DFT results

When MoF4 (P1) is calculated with r2SCAN+U+rVV10, the elastic constant C24 is 3.4 GPa, the elastic constant C25 is -0.1 GPa, the elastic constant C26 is -1.1 GPa, the elastic constant C34 is 0.0 GPa, the elastic constant C35 is -2.4 GPa and the elastic constant C36 is 0.0 GPa.

We ran HSE06 on La4In5S13 (Pbam) and found that its calculated E_g is 0.00 eV.

We ran GW (G0W0@r2SCAN) on BaTiOF4 (Pbcm) and found that its calculated direct band gap is 6.22 eV, its VBM quasiparticle weight Z is 0.75, its Z_CBM is 0.75, its calculated E_g (with SOC) is 6.22 eV and its calculated lowest direct energy gap with spin–orbit effects is 6.22 eV.

We ran r²SCAN on Y3MgNi (P21/m) and found that its (ρλ)_max (worst transport axis) is 67.3 ×10⁻¹⁶ Ω m².

We ran r2SCAN+rVV10 on Fr2Se3 (Cmc21) and found that its hole effective mass along the c axis is 2.4 m_e, its m_h* along a is 3.8 m_e and its hole mass along the b-axis is 18 m_e.

When Sr2La3PaN6 (C2/m) is calculated with r²SCAN, the elastic constant C11 is 201 GPa, the elastic constant C12 is 68.7 GPa, the elastic constant C13 is 72.5 GPa, the elastic constant C22 is 183 GPa, the elastic constant C23 is 56.9 GPa and the elastic constant C33 is 230 GPa.

When CsRbCdBr4 (P21/m) is calculated with r2SCAN+rVV10 shifted to the HSE06 gap, the principal refractive index at 589 nm (37° from a) is 1.76, the n (E ∥ b, λ = 589 nm) is 1.76 and the principal refractive index at 589 nm (axis inclined 15° to c) is 1.78.

We ran r²SCAN on CaMgAg2 (P4/mmm) and found that its average Bader charge of Ca is 1.33 e, its average Bader charge of Mg is 1.51 e and its average Bader charge of Ag is -1.42 e.